Computed values

crystal & system & method & remark & result \\
\hline
gas-phase reaction Ir(cod)Cp → IrCp + cod & cod: 1,5-cyclooctadiene & RPBE//PBE0-D3(BJ) & not checked against measurements & ΔH_rxn at 298 K 407.5 kJ mol⁻¹ \\
otherwise H-covered 4H-SiC(000-1) with bilayer steps & reaction H(g) + SiH3* → SiH2* + H2(g) (abstraction by a radical) at a surface Si atom at a step's edge, a neighbouring Si bears H, 2.62 nm² cell & RPBE//r2SCAN+rVV10 & r2SCAN+rVV10 missed its lab check on barriers; no saddle was found & max(Ej − Ei) over all states i and later states j of the reaction path, including the desorbed state 0.00 eV \\